DFT results

With r2SCAN+rVV10, we obtain for a surface Ni atom (bonded to 4 Si, and to C and Ga of the adsorbate; 0.4 Å above the adsorbate-free surface's top heavy atom) beside intact adsorbed GaEt3 on clean (010) face of orthorhombic NiSi (Pnma, shortest axis b) (at a coverage of 0.89/nm²) (remark: the thin slab distorts; the surface is metastable, as it has a lower form; partly dissociated, with a bond stretched by over 18%; at best metastable, as a reacted form is lower) a shortest bond length Ni-Si of 2.25 Å, a longest bond length Ni-Si of 2.40 Å, a bond length Ni-C (to the adsorbate) of 2.09 Å and a bond length Ni-Ga (to the adsorbate) of 2.45 Å.